* Hf2Ge [I4/mcm, No. 140], Hf-site Bi (Bi(Hf)), substitution level 1/16: HSE (remark: doubtful: it includes the strain energy of another functional's geometry) substitution energy 2.7 eV
* TiRh3 [Pm-3m, No. 221], Ti-site Y (Y(Ti)), Y doping level: 25%: BEEF-vdW density of states within about 0.4 eV of the Fermi level 0.982 states/eV per atom
* C14 TaCo2: r2SCAN+rVV10 density of states within about 0.4 eV of the Fermi level 1.236 states/eV per atom, spin polarisation near the Fermi level -15.78 %, largest spin moment on one atom 1.665 μB
* LiSn3BiTe5, (11-20) film, about 9 Å thick (on the ordered crystal's own axes), with Pb for the outermost Sn: PBEsol+D3(BJ) ionization potential 4.2 eV
* Cs2KMoBr6 [Fm-3m, No. 225]: GGA-PBEsol hole mass (harmonic mean over directions) 2.412 m_e, largest spin moment on one atom 2.037 μB
* Zr6BI12 [R-3, No. 148], neutral B interstitial (B(i)), 38-atom cell, chemical potentials of the pure elements: HSE (remark: doubtful: it includes the strain energy of another functional's geometry) defect formation energy 1.3 eV
* Li2UBr6 [P-31c], sheet, 2 layers: rVV10 (remark: not the ground state) electron affinity 5.2 eV
* FeBi2F8 [C2/m, No. 12], (010) facet, 7.3 Å thick: r2SCAN+rVV10 (remark: doubtful: it includes the strain energy of another functional's geometry) surface energy 0.5 J/m²
* Hf2ZrS3Se3 [P31m, No. 157], sheet, number of layers: 2: rev-vdW-DF2 (remark: doubtful) electron affinity 5.3 eV
* Pd2Bi [Cmc21, No. 36]: HSE03 density of states within about 0.4 eV of the Fermi level 0.293 states/eV per atom
* MgPb3S3Se [Cm], (010) surface, 10.2 Å film: HSE calculated band gap 1.3 eV
* ScNiSn [Pnma, No. 62], (100) facet, 13.2 Å thick: HSE12 density of states within about 0.2 eV of the Fermi level 0.248 states/eV per atom
* PdPtSi2S6 [Cm, No. 8]: sX-LDA (remark: doubtful: it includes the strain energy of another functional's geometry) energy of mixing from PdSiS3 and PtSiS3 in the C2/m structure -0.461 meV/atom
* SnBiSe3 [P21/m, No. 11], (010) facet, 4.0 Å thick: r²SCAN surface energy 0.3 J/m²
* MgSc4C2S [P-6m2, No. 187]: GGA-PBEsol lowest optical phonon at the zone centre (negative if imaginary) 78.72 cm⁻¹
* Sr2YAgSe4 [P2/m, No. 10], neutral Y vacancy (V(Y)), supercell size: 32 atoms: GGA-PBEsol largest spin moment on one atom 0.092 μB
* CdI2-type NiO2, Ni-site Sn (Sn(Ni)), substitution level 1/9: r2SCAN+D3(BJ) lattice constant a 2.823 Å, mean distance from the doped site to its 6 nearest neighbours 2.041 Å, change in volume per atom 5.159 %
* Cr3Si-type Mo3Sn, Sn-site Bi (Bi(Sn)), substitution level 1/8: OFR2 (remark: doubtful: it includes the strain energy of another functional's geometry) substitution energy 1.7 eV
* ordered Ge3.5Si1.5C2 [Cm, No. 8], neutral Ge vacancy (V(Ge)) (site 3 of 7), supercell size: 42 atoms: HSE density of states within about 0.4 eV of the Fermi level 0.155 states/eV per atom
* HfRhAs [Pnma, No. 62], neutral As vacancy (V(As)), supercell size: 24 atoms: AM05 density of states within about 0.4 eV of the Fermi level 0.421 states/eV per atom
* SrSnS2 [P21/m, No. 11]: PET-OMat-S (machine-learned potential) lowest optical phonon at the zone centre (negative if imaginary) 44.28 cm⁻¹
* Co4Ni [Immm]: HSE calculated band gap 0.0 eV
* BaGaAlTe4, (100) film, roughly 8 angstroms thick, using the ordered phase's crystallographic axes: GGA-PBEsol ionization potential 5.4 eV
* ordered ZrFe4Si1.5Ge0.5 [Amm2, No. 38]: rMS-RPBEl net moment 0.6 μB per atom
* beta-HCoO2, neutral H vacancy (V(H)), supercell size: 64 atoms: r2SCAN+rVV10 net spin moment of the cell 1 μB
* W2MoReS8 [Imm2], neutral Re-on-W antisite, 24-atom cell: r2SCAN+rVV10 (remark: doubtful: the cells may differ in a second way, such as a distortion that only some of them made, so their differences needn't come from the stated change) largest shift of a host atom 0.117 Å
* Hf2AgCu [P4mm, No. 99], Ag-site Ni (Ni(Ag)), substitution level 1/8: GGA-PBEsol substitution energy -0.3 eV
* Mg2LaY2 [Cmcm, No. 63], (001) facet, 11.0 Å thick: GGA-PBEsol work function 3.4 eV
* Ni5SiSe2 [I4/mmm, No. 139], sheet, number of layers: 2: HSEsol density of states within about 0.2 eV of the Fermi level 0.387 states/eV per atom
* CaYSe2F [P4/nmm, No. 129], (100) facet, 5.9 Å thick: BEEF-vdW (remark: doubtful: the gap is so narrow that the bands may be crossed or inverted) calculated smallest direct gap 0.084 eV
* ordered CaSn0.75Ge0.25N2 [R-3m, No. 166], neutral N vacancy (V(N)) (next to 3 Ca, 1 Ge and 2 Sn), 32-atom cell, chemical potentials of the pure elements: r2SCAN+D3(BJ) (remark: doubtful: it includes the strain energy of another functional's geometry) defect formation energy 2.7 eV
* ScOF [Fddd, No. 70], neutral F vacancy (V(F)), 48-atom cell, chemical potentials of the pure elements: GGA-PBEsol defect formation energy 6.1 eV